DFT results

When HfZrSe10 (space group Amm2) is calculated with HSE06+D3(BJ) (remark: doubtful: it includes the strain energy of another functional's geometry), the mixing energy relative to ZrSe₅ and HfSe₅ in the Cmcm structure is 0.005 meV/atom.